Simulation summary

When ZnHgTe2 (space group No. 160) is calculated with PBE, the volume is 33.0 Å³ per atom.
We ran PBEsol on TiGeSi (space group No. 15) ((001) plane strained biaxially by +1.6%) and found that its volume is 15.1 Å³ per atom.